Simulation summary

| formula | space group | theory | calculated bandgap [eV] |
|---|---|---|---|
| Hg$_2$CrAl$_3$O$_8$ | R$\bar{3}$m | hybrid DFT (HSE06) | 2.9 |